Simulation summary

Cl diffusion along the Σ7(321)[-111] STGB in fcc Rh by PBEsol (remark: the same calculation in r2SCAN missed its lab check) => segregation energy from its most stable site in bulk Rh (negative if bound) -1.61 eV